DFT results

Q: What does r²SCAN give for SrCdSiS<sub>4</sub> (I-4)?
A: The total magnetic moment per atom is 0.0 μB per atom.

Task: estimate the r²SCAN result for Mg<sub>2</sub>Cu<sub>2</sub>BeSi (Cmcm).
Answer: total magnetic moment per atom 0.0 μB per atom

Task: estimate the PBE result for CuMg<sub>9</sub>O<sub>10</sub> (P-3m1).
Answer: total magnetic moment per atom 0.1 μB per atom